| compound | symmetry | case | theory | remark | result |
|---|---|---|---|---|---|
| fluorite CaF2 | - | vanadium substituting for calcium | DD-RSH-CAM | - | 0–0 transition energy for hole capture starting from charge state 0 7.90 eV; Franck-Condon shift dFC for capture of a hole by a center of charge 0 2.37 eV; average phonon energy for hole capture in charge state 0 47 meV; S (Huang–Rhys, lower bound) for h⁺ capture at q = 0 50.8; classical barrier ΔEb for non-radiative hole capture in the 0 charge state 3.23 eV; luminescence peak if a centre of charge 0 captures a hole radiatively 5.54 eV |
| AlGa2AsTe3 (010) surface | Cm | top layer AlGa2AsTe3, then AlGa2AsTe3, from the bulk band edges | r²SCAN+rVV10 | - | E_vac − E_VBM 4.67 eV |
| zincblende Si0.5Ge0.5 | F-43m | arsenic substituting for silicon complexed with carbon substituting for silicon, modeled as an ordered alloy | DFT-HSE06 | As_Si–C_Si(+1) can rearrange into a lower defect; C_Si(0) can rearrange into a lower defect | binding energy for (As(Si)-C(Si))^{+} formed from As(Si)^{+} + C(Si)^{0} (> 0 is attractive) 0.04 eV |
| Mg2SnGeN4 | Pmn21 | Sb on Sn's site, in equilibrium with the phases into which the crystal would decompose | r²SCAN with HSE06 band edges | further charges may be stable | defect formation energy at the valence band maximum (q = +1) -1.08 eV; defect formation energy at the valence band maximum (q = -1) 4.84 eV |